Calculated properties

formula	symmetry	case	theory	remark	result
tetragonal ZnNiCu2Te4	I-42m	point defect P(Te), on 1 of 16 sublattice sites	LDA	doubtful: it includes the strain energy of another functional's geometry	ΔE_sub 0.50 eV
Y4AsSe3	Pm-3m	Cl substituting for Se, 1 in 12	HSE06	-	ΔE_sub 1.58 eV
La2Pd4As3Te	P-4m2	Bi substituting for As (4-fold site), 8.33% Bi	PBEsol	-	electronic density of states near the Fermi level (within about 0.4 eV) 0.458 states/eV per atom
tetragonal AlCuV	P4/nmm	(100) surface, t_film = 7.6 Å	PBEsol	-	theoretical energy band gap 0.00 eV
hexagonal AgY2	P-62m	-	WC	doubtful: it includes the strain energy of another functional's geometry	formation energy -0.19 eV/atom
orthorhombic NbTiO4	Pmma	point defect Va(O)^{0} (next to 3 Ti), calculated in a cell of 24 atoms	HSEsol	-	total magnetization of the cell 4 Bohr magnetons; maximum local spin moment 0.546 Bohr magnetons
triclinic Zn7Mg5Ge6O24	P1	-	PBEsol+D3(BJ)	doubtful	hole effective mass (harmonic mean over directions) 5.091 m0
PbSnTe2	R3m	(11-20) surface, 4.4 Å film	vdW-DF2	doubtful: it includes the strain energy of another functional's geometry	E_surf 0.21 J m-2